Calculated properties

Q: What does DFT-PBEsol give for O diffusion along the Σ13 (510)[001] symmetric tilt grain boundary in bcc W (remark: the same calculation in r2SCAN missed its lab check)?
A: The activation energy for diffusion along [001] (including any defect formation energy) is 0.74 eV, the activation energy for diffusion along [15̄0] (including any defect formation energy) is 3.30 eV, the activation energy difference relative to bulk diffusion, along the easiest direction is 0.54 eV and the Ea,gb(min) − Ea,bulk + ΔE_seg is -2.68 eV.

Q: What does r²SCAN molecular dynamics give for the recoil ejection of HfF from the surface of rearranged form of bare monoclinic HfO2(001), then modified (O replaced by 2 F: 0.9 per nm²) (kick along the outward normal to the group HfF as a whole with ligands that it shared with its neighbours, which has 6 Hf-O and 1 F-Hf bonds to the surface and whose Hf lies 1.42 Å below the highest atom, 1.06 nm² cell at 0 K, one trajectory after a recoil of 23.85 eV, the departing fragment being the kicked atoms with any ligands that hung on them, less any that have broken away)?
A: The rise of the departing fragment at a time of 100.01 fs is 3.53 Å, the rise of the departing fragment at a time of 122.41 fs is 4.01 Å, the rise of the departing fragment at a time of 149.62 fs is 4.54 Å, the rise of the departing fragment at a time of 179.3 fs is 5.04 Å, the rise of the departing fragment at a time of 211.15 fs is 5.50 Å and the rise of the departing fragment at a time of 259.93 fs is 6.02 Å.

Q: What does ωB97X-D3(BJ) give for gaseous Mo(acac)3⁻ (triplet, anion of: tris(acetylacetonato)molybdenum)?
A: The shortest Mo–O bond length (central atom to ligand) is 2.004 Å, the longest Mo–O distance from the central atom to a ligand is 2.167 Å, the θ_min(O–Mo–O) is 86 degrees and the maximum O-Mo-O angle is 178 degrees.

Q: What does r²SCAN+rVV10 give for a single Ge adatom on bare wurtzite ZnO(10-10) (remark: not checked against measurements; a lower site may have been missed; one such structure, met by chance)?
A: The E_ads (free-atom reference) after it has entered or rearranged the surface is -3.693 eV.

Task: estimate the B2GP-PLYP-D3(BJ)//ωB97X-D3(BJ) result for the gas-phase dissociative electron attachment e⁻ + MoCl(NCMe)2 → MoCl(NCMe)⁻ (rearranged) + MeCN (NCMe: acetonitrile) (remark: not checked against measurements).
Answer: thermodynamic energy threshold E_thr at 0 K 0.65 eV

Q: What does r²SCAN on HSE06 geometries give for Hf on La's site next to Hf on La's site in hexagonal La2O3 (P-3m1) (charge -1, spin 1/2, about C1 symmetry, nucleus: Hf with 6 O at 2.10 to 2.17 Å, part of the defect, 3.79 Å from the atom with the most spin) (remark: this charge is never the stable one; the cell is far too small for this state; the isotropic part lacks core polarization)?
A: The isotropic hyperfine coupling constant of ¹⁷⁷Hf is 14.4 MHz and the ¹⁷⁷Hf dipolar HFC A_dip (A∥ = A_iso + 2A_dip) is 0.28 MHz.

Task: estimate the PBEsol on HSE06 geometries result for a nearest-neighbor F_O–W_Hf pair in ZrHfO₄ (Pc) (polar orthorhombic phase, Hf and Zr in alternate (001) planes, charge -1, spin 1, on the O site with 2 Hf and 1 Zr at a mean 2.11 Å, about C1 symmetry, nucleus: Zr with 7 O at 2.07 to 2.34 Å and 1 W at 2.81 Å, 2.81 Å from the atom with the most spin).
Answer: local spin population from Voronoi analysis -0.041 electrons

Q: What does HSE06 on r²SCAN geometries give for a Zn atom (bonded to 5 O at 1.97 to 2.45 Å) in amorphous InGaZnO_x (In/Ga/Zn molar ratio 1/1/2) (non-defective cell, melt-quench realization 7) (remark: such values missed their lab check; a learned potential made the glass)?
A: The ⁶⁷Zn C_Q is 17.4 MHz.

Q: What does DD-PBE0 on HSE06 geometries give for a nearest-neighbor Y_Al–Hᵢ pair in sapphire (Al₂O₃) (charge 0, spin 1/2, about C1 symmetry, nucleus: O with 3 Al at 1.87 to 1.94 Å, 1 H at 2.03 Å and 1 Y at 2.29 Å, 2.03 Å from the atom with the most spin) (remark: this charge is never the stable one)?
A: The isotropic ¹⁷O HFCC is -48.3 MHz, the anisotropic part b of the ¹⁷O hyperfine interaction (A∥ = a_iso + 2b) is -11.8 MHz, the ¹⁷O CQ is 2.93 MHz and the local spin population from Voronoi analysis is 0.064 electrons.

Task: estimate the PBEsol ΔSCF on r²SCAN+rVV10 geometries result for a C atom (in C2H3O2; bonded to 2 O and C) of reacted acetic acid (split into C2H3O2 (on Y) and H (on O)) on fluorinated bixbyite Y2O3(111), with 3.1 bridging F per nm² (coverage 0.52 per nm²) (remark: its lab check passed, but had no case like this; other products may be lower; less sure, as electrons probably drifted into a level that the hole pulls down).
Answer: EB(C 1s) (adsorbate-free surface E_vac = 0, calibrated to one experimental line) 293.39 eV

Q: What does r²SCAN+rVV10 give for the reaction Si-O + NH3 → Si-NH2 + H-O of one molecule with one Si-O bond in amorphous CaMgSi2O6 (at one 1.68 Å bond picked as typical, with the attacked Si bonded to 4 O, and the leaving O to 2 Si and 1 Mg at angles of 96° and 126° to the bond, with the molecule beside it, before it reacts) (remark: a learned potential made the glass; other bonds change too)?
A: The r(Si_attacked–O_leaving) is 1.69 Å, the interatomic distance from the attacked Si center to the N of the reacting molecule is 2.96 Å, the separation between the incoming molecule's N and the transferred H is 1.02 Å and the O···H distance (leaving atom to transferred atom) is 2.14 Å.

Task: estimate the DFT-r2SCAN result for interstitially incorporated Ni in amorphous Ta₃N₅ (charge state q = 0, arithmetic mean over cells) (remark: not checked against measurements; a learned potential made the glass; charge or spin leaves the guest in some cells; an electronic state is unsure).
Answer: diffusion barrier for 10 Å of travel starting at the global-minimum site 1.56 eV

Q: What does DFT-r2SCAN give for a Ga atom (with a share of the trapped electrons; neighbours O at 1.89, 1.89 and 1.95 Å; nearest metal In at 2.88 Å; 1.5 Å from the defect) at an O vacancy (charge 0; the missing O was bonded to 3 In and 1 Ga; nearest metals Ga at 1.5 Å, In at 2.2 Å, In at 2.2 Å, In at 2.8 Å and In at 3.6 Å) in amorphous InGaZnO_x (In/Ga/Zn molar ratio 10/1/1) (remark: such values missed their lab check; a learned potential made the glass; the structure isn't a minimum in HSE06; includes a lasting rearrangement of the glass; the sign means little, as η is near 1)?
A: The NQCC C_Q for Ga-71 is 15.6 MHz and the asymmetry parameter of the nuclear quadrupole interaction is 0.91.

Q: What does transition-state theory on RPBE with PBEsol's prefactor give for a single Al adatom at a close-packed step on the V(110) surface (remark: the same calculation in r2SCAN+rVV10 missed its lab check on barriers; the program warned about an electronic state; only a scale, as the barrier is under 3 kT)?
A: The per-path rate constant for adatom hopping on the terrace at 250 °C is 1.9e+11 s⁻¹ and the per-path rate constant for adatom hopping on the terrace at 400 °C is 3.3e+11 s⁻¹.

Q: What does rev-vdW-DF2 give for AlBr₂Cl on the Al-terminated (110) surface of D0₂₃ ZrAl₃?
A: The ΔE_ZPE,ads is 0 eV, the adsorbate net charge from Bader charge analysis is -1.27 e, the work-function difference between the surface with and without the adsorbate, one adsorbate per 1.47 nm² is 0.36 eV and the highest unscaled harmonic adsorbate frequency ω_max is 322 1/cm.

Q: What does G0W0@ωB97X-D3(BJ)//ωB97X-D3(BJ) give for gaseous SiMe2(OH)2 (name: dihydroxydimethylsilane) (remark: not checked against measurements)?
A: The negative of the energy of occupied level 13 relative to vacuum, counted from the highest, degenerate levels grouped is 22.3 eV, the negative of the energy of occupied level 14 relative to vacuum, counted from the highest, degenerate levels grouped is 22.9 eV and the negative of the energy of occupied level 15 relative to vacuum, counted from the highest, degenerate levels grouped is 31.2 eV.

Task: estimate the ωB97M-V/SMD//B3LYP-D4 with no outer waters result for the aqueous species V(H₂PO₄)(H₂O)₅²⁺ (octahedral, triplet, ligand bound by 1 phosphoryl O, protonated at phosphoryl O ×2; ligand, in any protonation state: phosphate).
Answer: Wiberg bond order between V and the ligand's phosphoryl O 0.57, lowest V–O(H2O) WBI 0.34 and highest WBI among the V–H2O bonds 0.38

Task: estimate the RPBE at r²SCAN's lattice result for O_As in B3 AlAs (charge -1, Cs symmetry, local vibrational mode: the 2nd highest of 8).
Answer: ω_harm (64-site cell, 1 k-point) 447 1/cm

Task: estimate the PBEsol on r²SCAN geometries result for chromium hopping between interstitial positions in CoSi₂ (Fm3̄m) (remark: not checked against measurements).
Answer: activation energy for migration in three dimensions 3.23 eV and formation energy of the highest transition state for Cr migration, referenced to bulk Cr 2.66 eV

Task: estimate the DFT-r2SCAN result for a nearest-neighbor Ge_Ga–Mg_Ga pair in wurtzite GaN (P6₃mc) (charge 0, C1 symmetry, local vibrational mode: the 3rd highest of 4, in a phonon gap) (remark: its lab check passed, but had no case like this).
Answer: harm. freq. 370 1/cm and harmonic vibrational wavenumber after ²⁴Mg → ²⁶Mg substitution of the defect Mg atom 364 1/cm

Q: What does DFT-HSE06 give for a missing O atom near the interface of SiO₂ on a relaxed Si₀.₂₅Ge₀.₇₅(001) substrate (1.4 Å into the amorphous SiO2 from interface 1, total charge 0, reaction: Si-Si + H2 → Si-H + H-Si) (remark: one path at one site in one model; not checked against measurements)?
A: The saddle-point energy relative to the neutral site and H₂ at infinite separation is 2.71 eV.

Task: estimate the r²SCAN+rVV10 result for the band of the bend of CH bonded to two C and Co (the 3rd highest in wavenumber of 3 such; 2 modes per cell) at the reacting site after the step aniline → NHPh* + H* (aniline dissociates at a bond to H) on pristine Co(0001) slab (computational cell 0.8 nm² in area) (remark: not checked against measurements; the product may have lower forms).
Answer: per-cell infrared absorption intensity for light polarized normal to the surface 15 km/mol

Task: estimate the r²SCAN+rVV10//rev-vdW-DF2 result for the reaction Al(CH3CH(CH2)CH3)(Me-amd)* → Al(CH3CH(CH2)CH3)* + Me-amd* on Al/Ru-terminated RuAl(110) (Me-amd: N,N'-dimethylacetamidinate) (remark: this method puts whole depositions too far uphill; the slab's lower magnetic state isn't used).
Answer: ΔE_rxn (species adsorbed separately) 0.13 eV

Task: estimate the r²SCAN+rVV10 result for the reaction Si-C + HCl → Si-Cl + H-C of one molecule with one Si-C bond in non-crystalline SiC hydrogenated to 42 at.% H (cell formula Si₄₀C₄₄H₆₀) (at one 1.9 Å bond picked for a low transition state, with the attacked Si bonded to 4 C, and the leaving C to 4 Si at angles of 84°, 104° and 136° to the bond, at the transition state) (remark: the glass is a bond-switching model; the highest of 2 saddles).
Answer: r(Si_attacked–C_leaving) 2.60 Å, interatomic distance from the attacked Si center to the Cl of the reacting molecule 2.87 Å, separation between the incoming molecule's Cl and the transferred H 2.19 Å and C···H distance (leaving atom to transferred atom) 1.12 Å

Q: What does HSE06-D3(BJ)//r²SCAN+rVV10 with a ωB97M-V cluster correction give for the etch step (*Ge)2(*SiCl)SiCl + Cl(g) → (*Ge)(*SiCl)SiCl2 + *Ge• (Cl• breaking the Si-Ge back bond, from the Si side; Ge in place of two of the site's Si neighbours) on Si(100)-(2×1) surface with every surface dimer terminated by one Cl per atom (periodic surface cell, 1.18 nm² in area) (remark: r2SCAN+rVV10 missed its lab check on barriers; semilocal DFT tends to lower or remove radicals' barriers; the saddle covers only part of the step; the saddle may be that of another motion; without the halogen atom's spin-orbit coupling)?
A: The apparent activation barrier relative to the separated reactants is -0.06 eV.

Q: What does optB88-vdW//rev-vdW-DF2 give for SiH3 adsorbed on Ru(10-15) precovered with 2.4 Me-amd per nm² (1.69 nm² cell, Me-amd: N,N'-dimethylacetamidinate) (remark: the same calculation in rev-vdW-DF2 missed its lab check on clean surfaces; an adsorbed state may be short-lived; the clean surface's cell may differ in width)?
A: The ΔΔE_ads vs. clean surface (positive = weaker binding) is 0.21 eV.

Task: estimate the r²SCAN-D4//ωB97X-D3(BJ) result for gaseous Co(SiHCl2)(acac) (acac: acetylacetonate).
Answer: E(S = 1/2) − E(S = 3/2) 5.5 kJ/mol

Q: What does ωB97M-V/SMD//B3LYP-D4 with no outer waters give for the [Pb(H₃SiO₄)₂(H₂O)₂] species in an aqueous medium (distorted seesaw, singlet, ligand bound by 2 O, protonated at O ×6; ligand, in any protonation state: silicate)?
A: The IAO charge on Pb is 1.28 e, the mean IAO group charge of a coordinated H₃SiO₄ unit is -0.70 e, the average IAO charge per water ligand is 0.05 e and the most positive H atomic charge (IAO) is 0.424 e.

Q: What does ωB97M-V//r²SCAN+rVV10 give for the reaction Sn* + 4 F* + 4 CH3OH(g) → Sn vacancy + Sn(OCH3)4(g) + 4 HF(g) at a top Sn atom (originally bonded to 6 F) on (001) facet of SnF₄ (periodic surface cell, 1.65 nm² in area) (remark: r2SCAN+rVV10 missed its lab check on which materials etch)?
A: The overall reaction energy per atom removed is 5.48 eV.

Task: estimate the HSE06 ΔSCF on r²SCAN+rVV10 geometries result for a C atom (in C5H7CuO2; bonded to O and 2 C; one of 2 alike) of the adsorbed product of the step O-H* + Cu(acac)2 → O-Cu(acac)* + Hacac on α-cristobalite SiO2(101) with 4.9 single silanols per nm² (coverage 0.61 per nm²) (remark: not checked against measurements; the product may have lower forms).
Answer: C 1s XPS peak shift in binding energy, referenced to C with 4 bonded H neighbours in CH₄ vapour 2.32 eV

Q: What does HISS give for N substituting for O close to the interface between amorphous Al₂O₃ and bixbyite In₂O₃(001) (in bixbyite In₂O₃, 2.5 Å from interface 1) (remark: one site in one model; a metastable level in HSE06; includes a wider rearrangement of the stack; the same calculation in HSE06 missed its lab check)?
A: The EV-referenced ε(+3/+2) of bixbyite In₂O₃ is 2.78 eV and the EV-referenced ε(+2/+1) of bixbyite In₂O₃ is 2.36 eV.

Q: What does DFT-r2SCAN give for an O atom (bonded to 3 In and 1 Ga at 1.94 to 2.22 Å) in amorphous In-Ga-Zn oxide (In:Ga:Zn = 3:2:1) (defect-free, quenched sample 5) (remark: such values missed their lab check; a learned potential made the glass)?
A: The oxygen-17 quadrupolar coupling C_Q is 2.70 MHz and the asymmetry parameter of the nuclear quadrupole interaction is 0.50.